Computed values

r2SCAN+rVV10 gives I4 Na1 Sb1 (P2/c, #13) (temperature: 300) a lattice thermal conductivity κL in the c direction at 300 K from the phonon BTE with the r2SCAN functional of 0.85 W/m-K.